## Fe₁₁Si₅ in No. 221
r2SCAN results
shear modulus G: 106 GPa
Young's modulus (Y): 276 GPa

## TiGeRuO₆ in No. 4
r2SCAN results
maximum local magnetic moment: 1.03 Bohr magnetons
magnetization: 0.00 T

## La₂AlN₃ in No. 62
r2SCAN results
formation enthalpy: -1.51 eV/atom

## ScNbF₇ in No. 136
r2SCAN+rVV10 results
cell volume per atom: 14.1 Å3/atom

## Zr₂Ta₂Mn₃ in No. 156
r2SCAN results
net magnetic moment μ: 0.35 Bohr magnetons per atom

## B4CN4 in Cm
r2SCAN+rVV10 results
net magnetic moment μ: 0.00 Bohr magnetons per atom

## Sc₄Si in No. 2
r2SCAN results
cell volume per atom: 22.1 Å3/atom

## GaZr₃N₅ in No. 55
r2SCAN results
cell volume per atom: 13.1 Å3/atom

## MgNiGe3As4 in C2/m
r2SCAN+rVV10 results
formation enthalpy: -0.17 eV/atom

## Pt₃P₄ in No. 2
r2SCAN+rVV10 results
computed electronic band gap: 0.00 eV

## zinc titanium nitride(10-14) surface in No. 166
r2SCAN results
ionisation energy: 4.55 eV

## V₂AsSe in No. 187
r2SCAN results
shear modulus G: 62 GPa
Young's modulus (Y): 152 GPa

## Mg₃Nb₁₅Sn₂(001) surface in No. 115
r2SCAN results
surface energy γ: 1.84 J/m²

## radium iodide in No. 225
AFQMC on cohesion (against r2SCAN) results
cohesive energy correction ΔE_coh from AFQMC: 0.09 eV/atom

## Ti₃MoFe₈ in No. 160
r2SCAN results
crystallographic density Dx: 7.20 g/cm^3
energy above the convex hull of competing phases: 57 meV atom⁻¹
atomization energy per atom: 4.86 eV/atom
density of states at the Fermi level: 0.61 per eV per atom

## V₂Se₉ in No. 15
HSE06 results
computed electronic band gap: 1.63 eV

## Ge₂TaSe₄ in No. 55
r2SCAN+rVV10 results
cell volume per atom: 25.2 Å3/atom

## CaMg₅Ni₂O₈ in No. 139
r2SCAN results
incompressibility: 168 GPa

## Cs₂AgVSe₄ in No. 70
HSE06 results
computed electronic band gap: 2.07 eV

## Mo2Si2O7 in P21/c
r2SCAN+U results
formation enthalpy: -2.56 eV/atom

## CrP₂O₇ in No. 4
r2SCAN+U results
net magnetic moment μ: 0.20 Bohr magnetons per atom

## HoCoFeCl₇ in No. 12
r2SCAN+U+rVV10 results
remark: 4f levels left out
computed Eg^dir: 2.44 eV

## CaMnTiN₃ in No. 12
r2SCAN results
formation enthalpy: -1.29 eV/atom

## CsEu₂F₇ in No. 12
r2SCAN+rVV10 results
remark: the magnetic order is undecided
net magnetic moment μ: 1.20 Bohr magnetons per atom